First-principles data

Formula, Symmetry, Theory, Volume-specific absorption cross-section σ_abs/V of a small sphere in H₂O (400–700 nm) [μm²/μm³], Volume-specific absorption cross-section σ_abs/V of a small sphere in H₂O (700–1350 nm) [μm²/μm³]
Sr3In2GeSi, Imm2, r²SCAN, 12, 5.2
Zn₄Au₃AgY₂, P-4m2, r²SCAN, 32, 3.1
Pd₃La₂Ge, Fmmm, r²SCAN, 19, 6.3
Y₃Te₂S₂, C2/m, r2SCAN+rVV10, 7.6, 14
Zn₄Y, Cmcm, r²SCAN, 22, 3.6
GaLa₂, Pnma, r²SCAN, 13, 3.8
In₂AuLa, I4/mmm, r²SCAN, 23, 2.7
Sc₈P₄Se₃, C2/m, r²SCAN, 15, 13
Ni₉Mn₂Cr, P4/mmm, r²SCAN, 9.9, 5.0
GaAu₂Ca₂, Immm, r²SCAN, 33, 4.8
PtAuZn2, Pmm2, r²SCAN, 22, 3.0
Pt₂Pd₂Nb, C2/m, r²SCAN, 7.6, 4.0